Calculations on Cs₂InBr₃Cl₂ (Cm) with r2SCAN meta-GGA (remark: doubtful: two programs disagree under PBEsol) yield a hole effective mass (harmonic mean over directions) of 1.650 mₑ.

Calculations on a (010)-oriented surface of Pd₃Au₄Cu intermetallic (C2/m) (6.0 Å film) with r2SCAN meta-GGA yield a work function Φ of 5.3 eV.

With r2SCAN+rVV10, we obtain for NbCo intermetallic (Pnma) a mean density of states in a window of roughly ±0.2 eV centred on EF of 0.601 states/eV per atom.

Calculations on the manganese palladium platinum oxide MnPdPtO₆ (P312) with LDA+U yield a largest atomic spin magnetic moment of 3.157 μB.